Calculated properties

We ran PET-OMat-S+D3(BJ) (machine-learned potential) on cubic Ba2AlNbO6 (barium aluminum niobate) (space group Fm-3m, cubic) (uniaxially strained by -2.4% along [111]) and found that its cell volume per atom is 13 Å3/atom.
When Ag2Au2SnSb (space group P4mm) is calculated with DFT (r2SCAN), the D(E) averaged from about 0.4 eV below to about 0.4 eV above EF is 0.305 states/eV per atom and the frequency of the highest optical mode at Γ in the computed cell is 139.3 1/cm.
We ran MACE-MPA-0 (machine-learned potential) on In2AlGaSe4 (space group C2) (remark: doubtful: the cell and its end members may not have kept one structure) and found that its excess enthalpy over a mechanical mixture of C2/c InGaSe2 and C2/c InAlSe2 is 3.554 meV/atom.
We ran hybrid DFT (HSE06) on tetragonal TaZnGaAl (space group I-4m2, tetragonal) and found that its heat of formation is -0.2 eV atom⁻¹.
When trigonal ordered ZrS1.25Te0.75 (space group P3m1, trigonal) is calculated with r²SCAN+D3(BJ), the elastic modulus C33 is 35.14 GPa, the elastic modulus C44 is 7.37 GPa and the ν (Hill average) is 0.256.
We ran MACE-MPA-0 (machine-learned potential) on orthorhombic CsAuHgTe2 (space group Cmme, orthorhombic) and found that its frequency of the lowest Γ-point optical mode (negative values denote imaginary frequencies) is 10.85 1/cm.
When orthorhombic Al2In2N2PAs (space group Pmm2, orthorhombic) (-1% equibiaxial strain in (100)) is calculated with DFT (r2SCAN), the cell volume per atom is 18 Å3/atom.
When Ga3P2As (space group P63mc) is calculated with DFT (PBEsol) (remark: without LO-TO splitting), the top zone-centre optical mode is 378 1/cm.
When cubic Cs2AgGaF6 (space group Fm-3m, cubic) is calculated with DFT (r2SCAN), the heat of formation is -2.7 eV atom⁻¹.
When AlB2 (space group P6/mmm) is calculated with DFT (r2SCAN), the electrical resistivity at 300 K is 4 uOhm cm.
We ran DFT (r2SCAN) on orthorhombic Ni2C (space group Pnnm, orthorhombic) and found that its ρ_calc is 7.673 g/cm³, its mean nearest-neighbor separation is 1.902 Å, its a-axis lattice constant is 4.107 Å, its b-axis lattice constant is 4.701 Å, its c is 2.901 Å and its avg. NN distance at the Ni site (3 neighbors) is 1.904 Å.
We ran PET-OMAD-S (machine-learned potential) on monoclinic ordered CuIn0.5Ga0.5O2 (space group C2/m, monoclinic) and found that its cell volume per atom is 12 Å3/atom.
We ran DFT (PBEsol) on trigonal ordered GaP0.5As0.25Sb0.25 (space group P3m1, trigonal) (uniaxially strained by +2% along [1-100]) and found that its theoretical band gap is 0.0 eV.
We ran DFT (r2SCAN) on rhombohedral HgGa4P4S (space group R3m, rhombohedral) (remark: without LO-TO splitting) and found that its top zone-centre optical mode is 387 1/cm.
When triclinic CsSnAlF6 (space group P1, triclinic) is calculated with hybrid DFT (HSE06), the theoretical band gap is 5.7 eV.
We ran r²SCAN+rVV10 on tetragonal TaAg (space group P4/mmm, tetragonal) and found that its D(E) averaged from about 0.2 eV below to about 0.2 eV above EF is 0.803 states/eV per atom, its mean carrier speed at the Fermi energy is 5.881 10⁵ m/s, its direction-averaged ωp is 7.065 eV, its unscreened plasma energy in the basal plane is 7.846 eV, its c-axis Drude plasma frequency is 5.158 eV and its product of resistivity and electron mean free path, averaged over directions is 6.678 10⁻¹⁶ Ω m².